Compound; Space group; Case; Method; Remark; Result
GaAl6N7; Imm2, no. 44; C(N) (site 1 of 4), doped with 14.3% carbon; r2SCAN+SOC; doubtful; "net μ_spin per cell 0.240 μ_B; maximum local spin moment 0.080 μ_B; maximum absolute local orbital moment 0.000 μ_B"
VWCr2; P4/mmm, no. 123; neutral vanadium-on-W antisite defect, 32-atom cell, μi = μi(pure element); DFT (r2SCAN); -; formation enthalpy -0.1 eV